Simulation summary

We ran LAK on GaAlN2 in No. 156 (P3m1-type order, 50% pairs of dissimilar atoms) (remark: doubtful: it includes the strain energy of another functional's geometry) and found that its ΔE relative to the P3m1 ordered structure (25% unlike pairs) is 0.709 meV atom⁻¹.